Simulation summary

- a-InGaZnO₄ (cooling rate 270 K/ps), Zn atom (bonded to 5 O; to 4 O without the defect; 3.71 Å from the defect) at interstitial H (charge -1; as a hydroxyl; nearest metals Ga at 2.5 Å, In at 2.7 Å, Zn at 3.0 Å, In at 3.4 Å and In at 3.5 Å): LAK on r2SCAN geometries (remark: such values missed their lab check; a learned potential made the glass; it may ionize in a larger cell; metals trap two of the electrons, and in HSE06 such forms are almost never as stable as charge +1) ⁶⁷Zn quadrupolar coupling constant C_Q 23.3 MHz